Computed values

r2SCAN run on TaC (Fm3̄m, no. 225), Nbᵢ defect (remark: not checked against measurements) finished: solution energy (against bulk Nb) = 11.83 eV